RP-phase Sr4Ti3O10 co-doped with 1 K at the Sr site and 1 Ta at the Ti site per 2 f.u., lowest-energy arrangement among those sampled, no residual stress, space group C2, a ≤ b on the ideal Ruddlesden-Popper lattice / GGA-PBEsol (remark: not checked against measurements; includes local shifts around the defects) / average polar displacement of Ti along a 0.000 Å / average b-axis polar displacement of titanium atoms 0.000 Å / mean polar off-centring of titanium along the c axis 0.071 Å
Ba-substituted Ruddlesden-Popper Sr4Ti3O10 (1 Ba on Sr sites per 2 f.u.), stress-free, space group Amm2, the ideal Ruddlesden-Popper cell's axes a ≤ b / r²SCAN+rVV10 (remark: not checked against measurements; includes local shifts around the defects) / average polar displacement of Ti along a 0.000 Å / average b-axis polar displacement of titanium atoms 0.000 Å / mean polar off-centring of titanium along the c axis 0.002 Å / P_ion (formal charges) 0.5 μC cm⁻²